Calculated properties

transition-state theory on HSE06-D3(BJ)//r2SCAN+rVV10 predicts that the reaction O-SiMe3* + NH3 → O-H* + SiMe3(NH2) (inhibitor's displacement; following O-H* + SiMe3(NMe2) → O-SiMe3* + HNMe2; the grafted Si is bonded to one O of the surface) on α-cristobalite SiO2(101) surface with a single-silanol density of 4.9 nm⁻² (1.63 nm² cell) (remark: not checked against measurements; a higher saddle may lie on the way) has a log10 of the rate coefficient in s⁻¹ for crossing the barrier out of the adsorbed state at 300 °C of -4.5 and a log10 of the rate coefficient in s⁻¹ for crossing the barrier out of the adsorbed state at 400 °C of -2.1.

transition-state theory on HSE06-D3(BJ)//r2SCAN+rVV10 gives the reaction Si4H10(g) → Si2H5* + Si2H5* (dissociative adsorption) at two bonded surface atoms (bare Si and bare Si) on H/Si(110) surface, H-covered everywhere but the reaction site (1.25 nm² cell) (remark: r2SCAN+rVV10 missed its lab check on barriers; a lower path may exist; crowded by its periodic images) a log10 of the rate coefficient in s⁻¹ for crossing the barrier out of the adsorbed state at 400 °C of 8.8, a log10 of the rate coefficient in s⁻¹ for crossing the barrier out of the adsorbed state at 600 °C of 9.7, a log10 of the rate coefficient in s⁻¹ for crossing the barrier out of the adsorbed state at 800 °C of 10.3 and a log10 of the rate coefficient in s⁻¹ for crossing the barrier out of the adsorbed state at 1000 °C of 10.7.

transition-state theory on r2SCAN+rVV10 predicts that the reaction Si3H8(g) → Si2H5* + SiH3* (dissociative adsorption; Si2H5 goes to the Ge atom and SiH3 to the Si atom) at the two atoms of one dimer (bare Si and bare Ge) on otherwise H-saturated Si(001)(2×1) (2.36 nm² cell) (remark: this method missed its lab check on barriers) has a log10 of the rate coefficient in s⁻¹ for crossing the barrier out of the adsorbed state at 800 °C of 10.5 and a log10 of the rate coefficient in s⁻¹ for crossing the barrier out of the adsorbed state at 1000 °C of 10.8.